ordered Hf0.5Zr0.5O2 [No. 7], antimony on the hafnium site, polar orthorhombic phase, Hf and Zr in alternate (001) planes, charge 0, spin 1/2, about C1 symmetry, nucleus: Zr with 7 O at 2.05 to 2.31 Å, 3.6 Å from the atom with the most spin / DD-PBE0 on HSE06 geometries (remark: this charge is never the stable one; the isotropic part lacks core polarization) / axial ⁹¹Zr hyperfine coupling b (A∥ = a + 2b) -0.27 MHz
monoclinic ZrO2 [No. 14], niobium on the zirconium site neighboring nitrogen on the oxygen site, charge +1, spin 1/2, on the O site with 3 Zr at a mean 2.09 Å, about C1 symmetry, nucleus: Zr with 6 O at 2.03 to 2.27 Å and 1 N at 2.25 Å, 2.25 Å from the atom with the most spin / r2SCAN on HSE06 geometries (remark: hardly checked against measurements for such a metal; this charge is never the stable one; the isotropic part lacks core polarization; in a test radical the isotropic part was over 25% off the all-electron value) / axial ⁹¹Zr hyperfine coupling b (A∥ = a + 2b) 0.52 MHz